DFT results

r²SCAN+rVV10 gives Sr2BiCl (R-3m) a crystallographic density D<sub>x</sub> of 5.03 g cm⁻³, an E<sub>compound</sub> − E<sub>competing</sub> phases of 135 meV/atom and a crystal binding energy relative to isolated atoms of 3.66 eV atom⁻¹.